Computed values

HSE06 ΔSCF on r2SCAN+rVV10 geometries run on low-cristobalite SiO2 (101) facet terminated by single silanols at 4.9/nm², C atom (in C5HCuF6O2; bonded to O and 2 C; one of 2 alike) of the adsorbed product of the step O-H* + Cu(hfac)2 → O-Cu(hfac)* + Hhfac, coverage 0.61 per nm² (remark: its lab check passed, but had no case like this; the product may have lower forms; less sure, as electrons probably drifted into a level that the hole pulls down) finished: C 1s core-level binding energy (CLBE, from the surface's pre-adsorption vacuum level, aligned to one measured peak) = 294.17 eV
r2SCAN ΔSCF on r2SCAN+rVV10 geometries run on (2×2)-O/Ru(0001) (0.25 ML, hcp hollow), C atom (bonded to H, 2 C and Hf; one of 8 alike) of intact adsorbed Hf(MeCp)2Me(OMe), coverage 0.57 per nm² (remark: its lab check passed, but had no case like this; at best metastable, as a reacted form is lower) finished: C 1s binding energy (referenced to the Fermi level, calibrated to one measured line) = 284.48 eV
RPBE ΔSCF on r2SCAN+rVV10 geometries run on bare Co(0001), C atom (in C2H5; bonded to 3 H and C, and to Co of the surface) of the adsorbed product of the step ZnEt2 → ZnEt* + Et*, coverage 1.19 per nm² (remark: its lab check passed, but had no case like this; the product may have lower forms) finished: C 1s binding energy (referenced to the Fermi level, calibrated to one measured line) = 284.63 eV
r2SCAN ΔSCF on r2SCAN+rVV10 geometries run on bare monoclinic HfO2(-111), C atom (bonded to 3 H and N; C-N 1.43 Å) of intact adsorbed Ta(NMe2)5, coverage 0.76 per nm² (remark: its lab check passed, but had no case like this; partly dissociated, with a bond stretched by over 18%) finished: C 1s core-level binding energy (CLBE, from the surface's pre-adsorption vacuum level, aligned to one measured peak) = 290.89 eV
HSE06 ΔSCF on r2SCAN+rVV10 geometries run on bare amorphous InGaZnO4, C atom (in C2H6N; bonded to 3 H and N; C-N 1.45 Å; one of 2 alike) of the adsorbed product of the step Hf(NMe2)3* → Hf(NMe2)2* + NMe2* (earlier: Hf(NMe2)4 dissociates at its bond to NMe2), coverage 0.86 per nm² (remark: its lab check passed, but had no case like this; one small patch, and a learned potential made the glass; the product may have lower forms) finished: C 1s core-level binding energy (CLBE, from the surface's pre-adsorption vacuum level, aligned to one measured peak) = 291.01 eV
HSE06 ΔSCF on r2SCAN+rVV10 geometries run on ZrO2(-111) (monoclinic, hydroxylated, bridging OH at 4.5 nm⁻²), C atom (bonded to 3 H and C; one of 4 alike) of intact adsorbed Zr(NEtMe)4, coverage 0.75 per nm² (remark: its lab check passed, but had no case like this; a bond of the surface opens) finished: C 1s core-level binding energy (CLBE, from the surface's pre-adsorption vacuum level, aligned to one measured peak) = 289.38 eV
HSE06 ΔSCF on r2SCAN+rVV10 geometries run on clean AlN(10-10), C atom (in C9H17N2Zr; bonded to H, 2 C and Zr; one of 5 alike) of reacted ZrCp(NMe2)3 (split into C9H17N2Zr (on Al and N) and C2H6N (on Al)), coverage 0.59 per nm² (remark: its lab check passed, but had no case like this; other products may be lower) finished: C 1s core-level binding energy (CLBE, from the surface's pre-adsorption vacuum level, aligned to one measured peak) = 290.26 eV
r2SCAN ΔSCF on r2SCAN+rVV10 geometries run on 4H-SiC(0001):OH (all top Si atoms singly terminated), C atom (in C6H18N3Ti; bonded to 3 H and N; one of 6 alike) of the adsorbed product of the step O-H* + Ti(NMe2)4 → O-Ti(NMe2)3* + HNMe2, coverage 1.02 per nm² (remark: its lab check passed, but had no case like this; an idealized termination; the product may have lower forms) finished: C 1s core-level binding energy (CLBE, from the surface's pre-adsorption vacuum level, aligned to one measured peak) = 290.45 eV, C 1s core-level shift with respect to the substrate line = 2.80 eV, C 1s initial-state shift vs. the substrate line = 1.04 eV, C 1s final-state shift vs. the substrate line = 1.76 eV
PBEsol ΔSCF on r2SCAN+rVV10 geometries run on bare Mo(110), C atom (bonded to 3 C, and to Mo of the surface) of intact adsorbed (2,4-dimethylpentadienyl)(ethylcyclopentadienyl)ruthenium, coverage 0.89 per nm² (remark: its lab check passed, but had no case like this; partly dissociated, with a bond stretched by over 18%) finished: C 1s binding energy (referenced to the Fermi level, calibrated to one measured line) = 284.27 eV
PBEsol ΔSCF on r2SCAN+rVV10 geometries run on p(2×2) asymmetric-dimer reconstruction of clean Ge(100), C atom (in CH3; bonded to 3 H, and to Ge of the surface) of the adsorbed product of the step AlMe3 → AlMe2* + Me*, coverage 0.78 per nm² (remark: its lab check passed, but had no case like this; the product may have lower forms) finished: C 1s core-level binding energy (CLBE, from the surface's pre-adsorption vacuum level, aligned to one measured peak) = 288.59 eV
HSE06 ΔSCF on r2SCAN+rVV10 geometries run on (0001)-oriented α-Al2O3 with its surface hydroxylated to 15.3 bridging OH per nm², C atom (in a molecule with no bond to the surface; bonded to 3 H and C; one of 4 alike) of intact adsorbed SiH2(NEt2)2, coverage 0.73 per nm² (remark: its lab check passed, but had no case like this) finished: C 1s core-level binding energy (CLBE, from the surface's pre-adsorption vacuum level, aligned to one measured peak) = 289.26 eV
PBEsol ΔSCF on r2SCAN+rVV10 geometries run on bare TiN(100), C atom (in CH3; bonded to 3 H, and to Ti of the surface) of the adsorbed product of the step AlMe2Cl → AlMeCl* + Me*, coverage 0.86 per nm² (remark: its lab check passed, but had no case like this; the program warned about the relaxation's electronic state; the product may have lower forms) finished: C 1s binding energy (referenced to the Fermi level, calibrated to one measured line) = 282.92 eV
HSE06 ΔSCF on r2SCAN+rVV10 geometries run on In2O3(111) (bixbyite, hydroxylated, bridging OH: 3.4 nm⁻²), C atom (in C5H7O2; bonded to O and 2 C; one of 2 alike) of reacted acetylacetone (enol) (split into C5H7O2 (on In) and H (on O)), coverage 0.56 per nm² (remark: other products may be lower; less sure, as electrons probably drifted into a level that the hole pulls down) finished: C 1s core-level binding energy (CLBE, from the surface's pre-adsorption vacuum level, aligned to one measured peak) = 291.60 eV
RPBE ΔSCF on r2SCAN+rVV10 geometries run on adsorbate-free W(110), C atom (bonded to H, 2 C and Ru; one of 4 alike) of intact adsorbed Ru(EtCp)2, coverage 0.88 per nm² (remark: its lab check passed, but had no case like this; partly dissociated, with a bond stretched by over 18%; a charge-transfer final state, so the main line may lie higher) finished: C 1s binding energy (referenced to the Fermi level, calibrated to one measured line) = 284.59 eV
HSE06 ΔSCF on r2SCAN+rVV10 geometries run on clean, dimerized Si0.5Ge0.5(100) with p(2x2) dimer buckling, C atom (in C4H10AlO; bonded to H, O and 2 C) of reacted AlMe2(OiPr) (split into C4H10AlO (on Ge and Si) and CH3 (on Si)), coverage 0.82 per nm² (remark: its lab check passed, but had no case like this; one random arrangement of the alloy; other products may be lower; less sure, as electrons probably drifted into a level that the hole pulls down) finished: C 1s core-level binding energy (CLBE, from the surface's pre-adsorption vacuum level, aligned to one measured peak) = 292.24 eV
RPBE ΔSCF on r2SCAN+rVV10 geometries run on bare Ta(110), C atom (in C5H12AlO; bonded to 2 H and Al, and to 3 Ta of the surface) of reacted AlMe2(OiPr) (split into C5H12AlO (on Ta) and H (on Ta)), coverage 0.81 per nm² (remark: its lab check passed, but had no case like this; other products may be lower) finished: C 1s binding energy (referenced to the Fermi level, calibrated to one measured line) = 283.43 eV
r2SCAN ΔSCF on r2SCAN+rVV10 geometries run on hydroxylated wurtzite ZnO(0001), with 5.6 bridging OH per nm², C atom (in C8H24N4Ta; bonded to 3 H and N; one of 8 alike) of the adsorbed product of the step O-H* + Ta(NMe2)5 → O-Ta(NMe2)4* + HNMe2, coverage 0.92 per nm² (remark: its lab check passed, but had no case like this; the slab has an unscreened polarization field; the slab's own field lowers the top's lines by roughly 0.2 eV against the substrate's; the product may have lower forms) finished: C 1s core-level binding energy (CLBE, from the surface's pre-adsorption vacuum level, aligned to one measured peak) = 288.29 eV
RPBE ΔSCF on r2SCAN+rVV10 geometries run on adsorbate-free Ir(111), C atom (bonded to H and 2 C, and to Ir of the surface; C-C 1.48 to 1.51 Å, C-surface Ir 2.10 Å; one of 2 alike) of intact adsorbed (1,3-cyclohexadiene)(methylcyclopentadienyl)iridium, coverage 0.98 per nm² (remark: its lab check passed, but had no case like this; partly dissociated, with a bond stretched by over 18%) finished: C 1s binding energy (referenced to the Fermi level, calibrated to one measured line) = 283.66 eV
r2SCAN ΔSCF on r2SCAN+rVV10 geometries run on adsorbate-free Al(111), C atom (in C6H14N; bonded to H, N and 2 C; one of 2 alike) of the adsorbed product of the step SiH3(NiPr2) → SiH3* + NiPr2*, coverage 0.91 per nm² (remark: its lab check passed, but had no case like this; the product may have lower forms) finished: C 1s binding energy (referenced to the Fermi level, calibrated to one measured line) = 285.47 eV
r2SCAN ΔSCF on r2SCAN+rVV10 geometries run on bare cubic TaN(100), distorted, C atom (bonded to H and 2 C, and to Ta of the surface; C-C 1.49 Å, C-surface Ta 2.29 Å; one of 2 alike) of intact adsorbed benzene, coverage 0.65 per nm² (remark: its lab check passed, but had no case like this; the thin slab distorts; the surface is metastable, as it has a lower form; the slab is probably too thin, so it may be 0.4 eV off) finished: C 1s binding energy (referenced to the Fermi level, calibrated to one measured line) = 284.19 eV
HSE06 ΔSCF on r2SCAN+rVV10 geometries run on clean hexagonal La2O3(0001), C atom (bonded to 3 H and C; one of 2 alike) of intact adsorbed acetylacetone (enol), coverage 0.83 per nm² (remark: its lab check passed, but had no case like this; at best metastable, as a reacted form is lower; a little less sure, as it converged slowly) finished: C 1s core-level binding energy (CLBE, from the surface's pre-adsorption vacuum level, aligned to one measured peak) = 289.51 eV
PBEsol ΔSCF on r2SCAN+rVV10 geometries run on bare, unpassivated (101) surface of the anatase polymorph of TiO2, C atom (bonded to 2 O and C) of intact adsorbed EtCOOH, coverage 0.86 per nm² (remark: less sure, as electrons probably drifted into a level that the hole pulls down) finished: C 1s core-level binding energy (CLBE, from the surface's pre-adsorption vacuum level, aligned to one measured peak) = 294.53 eV
PBEsol ΔSCF on r2SCAN+rVV10 geometries run on amorphous Ta2O5 surface at a coverage of 4.7 OH per nm², C atom (in C4H12HfN2; bonded to 3 H and N; one of 4 alike) of the adsorbed product of the step O-H* + O-Hf(NMe2)3* → (O)2Hf(NMe2)2* + HNMe2 (earlier: Hf(NMe2)4 binds at O-H and loses NMe2 as HNMe2), coverage 0.79 per nm² (remark: its lab check passed, but had no case like this; one small patch, and a learned potential made the glass; the surface is metastable, as it has a lower form; the product may have lower forms) finished: C 1s core-level binding energy (CLBE, from the surface's pre-adsorption vacuum level, aligned to one measured peak) = 290.48 eV
PBEsol ΔSCF on r2SCAN+rVV10 geometries run on adsorbate-free Rh(111), C atom (bonded to 3 H and N; one of 3 alike) of intact adsorbed AlH3(NMe3), coverage 1.01 per nm² (remark: its lab check passed, but had no case like this; partly dissociated, with a bond stretched by over 18%; the hole is probably overscreened in this small cell; a charge-transfer final state, so the main line may lie higher) finished: C 1s binding energy (referenced to the Fermi level, calibrated to one measured line) = 287.39 eV